First-principles data

Sc diffusing along the (10-11)[1-210] STGB of hcp Ru
functional: GGA-PBEsol
remark: the same calculation in r2SCAN missed its lab check
relative energy of substitutional Sc, referenced to the most stable Sc state there: 0.00 eV
energy of the Sc_Ru–v_Ru pair above the most favourable Sc configuration there: 1.72 eV